{"compound": "CdInSbSe", "space_group": "R3m", "method": "DFT-r2SCAN", "cell volume per atom [Å³/atom]": 32.2}
{"compound": "Mo3Nb2", "space_group": "R-3m", "method": "DFT-r2SCAN", "frequency of the lowest Γ-point optical mode (negative values denote imaginary frequencies) [1/cm]": 200.0}